First-principles data

Within r2SCAN+SOC, Tl4SnTe3 (space group I4/mcm) is found to have a valence spin splitting of 0.00 meV, a valence spin splitting coefficient α of 0.00 eV Å, a conduction spin splitting of 0.00 meV and a conduction spin splitting coefficient α of 0.00 eV Å.
BaAgBi3 (space group Pmn21, No. 31) was studied in r2SCAN+rVV10, where its width of hyperbolic range equals 0.00 eV and its mean interband ε2 from 800 to 2500 nm equals 36.
Within HSE06, C8H12Br4Se (space group P-1, No. 2) is found to have a computed least direct gap of 3.43 eV and a computed band gap with spin-orbit coupling of 3.30 eV.
Within r2SCAN+rVV10, K2EuMgSb2 (space group Pmc21, No. 26) is found to have a sizes of spin moments (with spin-orbit coupling, Eu) of 6.88 μB and a net spin moment (with spin-orbit coupling) of 6.98 μB per formula unit.